{"compound": "lutetium oxide iodide", "space_group": "P4/nmm, tetragonal", "system": "holes", "method": "HSE06 + spin-orbit coupling", "S (300 K, doping 1e+18 cm⁻³) [μV K⁻¹]": 577, "S (300 K, doping 1e+19 cm⁻³) [μV K⁻¹]": 390, "S (300 K, doping 1e+20 cm⁻³) [μV K⁻¹]": 249, "S (300 K, doping 1e+21 cm⁻³) [μV K⁻¹]": 111}
{"compound": "La2CrO6", "space_group": "C2/c, monoclinic", "method": "r2SCAN meta-GGA", "root-mean-square displacement of La along one axis at 298 K [angstrom]": 0.077, "root-mean-square displacement of Cr along one axis at 298 K [angstrom]": 0.078, "root-mean-square displacement of O along one axis at 298 K [angstrom]": 0.110}
{"compound": "MgCrP2O7", "space_group": "C2", "method": "r2SCAN+U and HSE06", "highest polar longitudinal optical phonon frequency [cm⁻¹]": 1259}
{"compound": "CuAl2-type Ta2Ni", "space_group": "I4/mcm", "method": "r2SCAN meta-GGA", "vibrational Helmholtz free energy at 50 K [meV per atom]": 30, "vibrational Helmholtz free energy at 100 K [meV per atom]": 26, "vibrational Helmholtz free energy at 200 K [meV per atom]": 6, "vibrational Helmholtz free energy at 298 K [meV per atom]": -24, "vibrational Helmholtz free energy at 600 K [meV per atom]": -161, "vibrational Helmholtz free energy at 1000 K [meV per atom]": -402}
{"compound": "Ba2YAg5S6", "space_group": "C2/m", "system": "holes", "method": "HSE06 + spin-orbit coupling", "S (600 K, doping 1e+18 cm⁻³) [μV K⁻¹]": 597, "S (600 K, doping 1e+19 cm⁻³) [μV K⁻¹]": 400, "S (600 K, doping 1e+20 cm⁻³) [μV K⁻¹]": 214, "S (600 K, doping 1e+21 cm⁻³) [μV K⁻¹]": 87}
{"compound": "ZrRhSb", "space_group": "F-43m, cubic", "method": "r2SCAN meta-GGA", "vibrational Helmholtz free energy at 50 K [meV per atom]": 30, "vibrational Helmholtz free energy at 100 K [meV per atom]": 27, "vibrational Helmholtz free energy at 200 K [meV per atom]": 9, "vibrational Helmholtz free energy at 298 K [meV per atom]": -19, "vibrational Helmholtz free energy at 600 K [meV per atom]": -151, "vibrational Helmholtz free energy at 1000 K [meV per atom]": -384}
{"compound": "Cu2CdGeTeS3", "space_group": "Cm, monoclinic", "method": "r2SCAN meta-GGA", "rms displacement of Cd along one axis at 0 K [pm]": 4.6, "rms displacement of Cd along one axis at 300 K [pm]": 12.6, "rms displacement of Te along one axis at 0 K [pm]": 3.9, "rms displacement of Te along one axis at 300 K [pm]": 10.3}
{"compound": "Cu2Te2Se5", "space_group": "C2/m, monoclinic", "system": "free carriers (electrons)", "method": "r2SCAN + spin-orbit coupling", "remark": "The undoped crystal's own electrons and holes change the coefficient by 10 μV/K or more up to 10²⁰ per cm³ at 300 K, up to 10²¹ at 600 K and up to 10²¹ at 900 K, and the second set's often at heavier doping and lower temperature too. Those values, of which some even have their sign reversed, hang on the overlap, and on giving electrons and holes the same relaxation time. r2SCAN can close a real gap", "peak thermoelectric power factor per relaxation time at 300 K [×10¹⁰ W/(m K² s)]": 5.6, "peak thermoelectric power factor per relaxation time at 600 K [×10¹⁰ W/(m K² s)]": 6.4, "peak thermoelectric power factor per relaxation time at 900 K [×10¹⁰ W/(m K² s)]": 6.1}
{"compound": "Fe3(O2)4(PO4)2", "space_group": "P-1, triclinic", "method": "r2SCAN+U+rVV10 and HSE06", "remark": "has imaginary modes", "electronic part of the relative permittivity (ε_el)": 2.70, "optical refractive index": 1.64, "birefringence Δn": 0.225, "below-bandgap Fresnel reflectance": 0.059, "electronic part of the polarisability (α_el) [Å³ per formula unit]": 24.7, "highest polar longitudinal optical phonon frequency [cm⁻¹]": 1601}
{"compound": "MnSn(PO4)2", "space_group": "P21/m, monoclinic", "method": "r2SCAN+U", "root-mean-square displacement of Mn along one axis at 298 K [angstrom]": 0.089, "root-mean-square displacement of Sn along one axis at 298 K [angstrom]": 0.072, "root-mean-square displacement of P along one axis at 298 K [angstrom]": 0.075, "root-mean-square displacement of O along one axis at 298 K [angstrom]": 0.095}
{"compound": "Ca2AsI", "space_group": "R-3m, rhombohedral", "method": "r2SCAN and r2SCAN+rVV10", "electronic part of the relative permittivity (ε_el)": 5.67, "ε_ionic": 5.56, "optical refractive index": 2.38, "birefringence Δn": 0.098, "below-bandgap Fresnel reflectance": 0.167, "electronic part of the polarisability (α_el) [Å³ per formula unit]": 17.7}
{"compound": "Na2AuAs", "space_group": "Cmcm, orthorhombic", "system": "free carriers (electrons)", "method": "HSE06 + spin-orbit coupling", "peak thermoelectric power factor per relaxation time at 300 K [×10¹⁰ W/(m K² s)]": 6.6, "peak thermoelectric power factor per relaxation time at 600 K [×10¹⁰ W/(m K² s)]": 19, "peak thermoelectric power factor per relaxation time at 900 K [×10¹⁰ W/(m K² s)]": 35}
{"compound": "gadolinium(III) hydride", "space_group": "P-3c1, trigonal", "method": "r2SCAN meta-GGA", "remark": "has imaginary modes; without LO-TO splitting", "highest-frequency Γ mode without LO–TO splitting [cm⁻¹]": 1341}
{"compound": "KGd2CuSe4", "space_group": "Cmcm, orthorhombic", "method": "r2SCAN+rVV10 and PBEsol", "highest polar longitudinal optical phonon frequency [cm⁻¹]": 214}
{"compound": "Cu3TaSe2S2", "space_group": "Cmm2", "method": "r2SCAN + spin-orbit coupling", "σ/τ at zero doping and T = 900 K [×10¹⁸ per Ω m s]": 0.00012}
{"compound": "Cs2TlTaO4", "space_group": "Imm2, orthorhombic", "method": "r2SCAN meta-GGA", "cell volume per atom [Å3/atom]": 25}
{"compound": "Hf2Zn", "space_group": "I4/mmm, tetragonal", "method": "PBEsol + spin-orbit coupling", "ħω_p,a [eV]": 4.6, "ħω_p,c [eV]": 3.1}
{"compound": "molybdomenite (lead(II) selenite)", "method": "r2SCAN meta-GGA", "low-frequency dielectric constant": 30}
{"compound": "Ni3P", "space_group": "I-4", "method": "r2SCAN meta-GGA", "remark": "without LO-TO splitting", "highest-frequency Γ mode without LO–TO splitting [cm⁻¹]": 423}
{"compound": "HfFe6Ge6", "space_group": "P6/mmm, hexagonal", "method": "r2SCAN meta-GGA", "remark": "without LO-TO splitting", "highest-frequency Γ mode without LO–TO splitting [cm⁻¹]": 329}
{"compound": "CsTbSiS4", "space_group": "P212121", "system": "at 300 K", "method": "r2SCAN+rVV10", "lattice contribution to the thermal conductivity parallel to a [W/(m K)]": 1.0, "phonon thermal conductivity along b [W/(m K)]": 1.6, "phonon thermal conductivity parallel to c [W/(m K)]": 0.53}
{"compound": "K3Fe2Se4", "space_group": "Pnma", "method": "r2SCAN+rVV10", "root-mean-square displacement of K along one axis at 298 K [angstrom]": 0.152, "root-mean-square displacement of Fe along one axis at 298 K [angstrom]": 0.116, "root-mean-square displacement of Se along one axis at 298 K [angstrom]": 0.127}
{"compound": "TlNdTe2", "space_group": "R-3m, rhombohedral", "method": "r2SCAN+rVV10", "root mean square atomic displacement (Tl, ∥ c, 298 K) [angstrom]": 0.146, "Tl RMS displacement ⊥ c at 298 K [angstrom]": 0.153, "root mean square atomic displacement (Nd, ∥ c, 298 K) [angstrom]": 0.115, "Nd RMS displacement ⊥ c at 298 K [angstrom]": 0.094, "root mean square atomic displacement (Te, ∥ c, 298 K) [angstrom]": 0.107, "Te RMS displacement ⊥ c at 298 K [angstrom]": 0.102}
{"compound": "MoRu3", "space_group": "P63/mmc, hexagonal", "method": "r2SCAN meta-GGA", "maximum phonon wavenumber [cm⁻¹]": 262, "average phonon frequency [cm⁻¹]": 179, "Debye temp. (from avg. phonon frequency) [K]": 344, "largest gap in the vibrational density of states (VDOS) [cm⁻¹]": 0, "zero-point vibrational energy [meV per atom]": 33.3, "specific heat capacity at constant volume c_V (T = 298 K) [J g⁻¹ K⁻¹]": 0.234}